crystal  space group  system  theory  remark  result
baddeleyite-type hafnia  -  Ba-F pair (Ba_Hf–F_i), charge 0, spin 1/2, about C1 symmetry, nucleus: Hf with 7 O at 2.05 to 2.19 Å, 2.08 Å from the atom with the most spin  DD-PBE0 on HSE06 geometries  a lower, rearranged state exists; the isotropic part lacks core polarization  ¹⁷⁷Hf Fermi contact hyperfine interaction -24.4 MHz; dipolar ¹⁷⁷Hf hyperfine coupling constant T (A∥ = a_iso + 2T) 0.61 MHz
α-quartz silica  P3221, trigonal  C-Hf pair (C_Si–Hf_Si), charge +1, spin 1/2, about C1 symmetry, nucleus: Si with 4 O at 1.61 to 1.62 Å, 3.94 Å from the atom with the most spin  DD-PBE0 on HSE06 geometries  -  atomic spin population (Voronoi partitioning) 0.000 electrons